Computed values

An O atom (bonded to 2 In and 1 Ga; 2.39 Å from the defect) at an O vacancy holding one H (charge -1; as H on metal; the missing O was bonded to 2 Ga and 1 Zn; nearest metals Zn at 1.6 Å, Ga at 1.8 Å, Ga at 1.9 Å, Zn at 3.2 Å and In at 3.3 Å) in InGaZnO₄ in the amorphous state was studied in LAK on r2SCAN geometries (remark: such values missed their lab check; a learned potential made the glass; it may ionize in a larger cell; metals trap two of the electrons, and in HSE06 such forms are almost never as stable as charge +1), where its quadrupole coupling C_Q of ¹⁷O equals 5.96 MHz.